At the PBEsol level, Na2HCl (space group P4/mmm) shows a direction-averaged hole mass m_h (harmonic mean) of 1.242 m_e, a Voigt–Reuss–Hill shear modulus of 16.16 GPa, an isotropic Young's modulus in the Voigt–Reuss–Hill (VRH) scheme of 39.79 GPa, a maximum phonon frequency at Γ (simulation cell) of 559.8 cm^-1, an isotropic Poisson ratio (VRH) of 0.231 and a longitudinal wave velocity of the polycrystalline aggregate of 5.107 km s⁻¹.
At the LAK level, Al2PSb (space group P-4m2) (+0.75% uniaxial strain along [001]) shows a direction-averaged hole mass m_h (harmonic mean) of 0.265 m_e, a strain energy E_s of 0.365 meV atom⁻¹ and a uniaxial normal stress (compression negative) of 0.619 GPa.
At the MS2 level, AlB2N3 (space group I-4m2, No. 119) (remark: doubtful) shows a direction-averaged hole mass m_h (harmonic mean) of 0.777 m_e.
According to r2SCAN, fluorite CdF2 (space group Fm-3m, No. 225) (at 3 GPa) has a direction-averaged hole mass m_h (harmonic mean) of 2.760 m_e.